{"formula": "InGa5P2As4", "sg": "Pm, monoclinic", "xc": "B3LYP", "remark": "doubtful: it includes the strain energy of another functional's geometry", "mixing enthalpy with respect to Pm In3PAs2 and Pm Ga3PAs2 [meV per atom]": 14.47}